Computed values

A film with its surfaces parallel to the (001) planes of Ta₂W (about 10 Å thick, with Ti for the outermost Ta) was studied in HSEsol, where its workfunction equals 3.22 eV.

Within r²SCAN, a neutral Mn(V) center in tetragonal VCr₂Mn₃ (P4/mmm, no. 123) (24-atom cell) (remark: doubtful) is found to have an average outward movement of the atoms coordinating the defect site of -0.011 Å and a maximum host-atom displacement Δr_max of 0.049 Å.

An O(F) center (site 2 of 6) in a sheet of ZnBi₂F₁₂ (2.78% O) was studied in DFT-LDA, where its theoretical energy gap between occupied and unoccupied states equals 0.250 eV.

tetragonal Si₄CSn₂Ge (P4̄m2, no. 115) was studied in GGA-PBEsol, where its electronic DOS in a window of about ±0.4 eV centered on the Fermi energy equals 0.273 states/eV per atom and its mixing enthalpy with respect to P4̄m2 Si₄CGe₃ and P4̄m2 Si₄CSn₃ equals 22.45 meV atom⁻¹.